Within DFT-LDA, a 2D sheet of aluminum selenide in P3m1, no. 156 (3-layer-thick film) is found to have an energy of cleavage of 0.4 J m-2.
Within rev-vdW-DF2, a 2D sheet of tin ditelluride in R-3m, no. 166 (number of layers: 1) is found to have an energy of cleavage of 0.4 J m-2.
Within r2SCAN+D3(BJ), a 2D sheet of tin sesquioxide in C2/m, no. 12 (number of layers: 1) is found to have an energy of cleavage of 0.3 J m-2.
Within rev-vdW-DF2, a 2D sheet of YLiI4 in P2/m, no. 10 (number of layers: 1) is found to have an energy of cleavage of 0.2 J m-2.
Within rVV10, a 2D sheet of TaInOBr4 in C2, no. 5 (2-layer-thick film) is found to have an energy of cleavage of 0.3 J m-2.
A 2D sheet of Al2GaTe3 in C2/m, no. 12 (number of layers: 1) was studied in rVV10, where its energy of cleavage equals 0.3 J m-2.
Within rVV10, a sheet of YZnPS in R-3m (1 layer) is found to have an energy of cleavage of 0.3 J m-2.
A 2D sheet of PdP2S6 in C2, no. 5 (number of layers: 1) was studied in HSE06+D3, where its energy of cleavage equals 0.2 J m-2.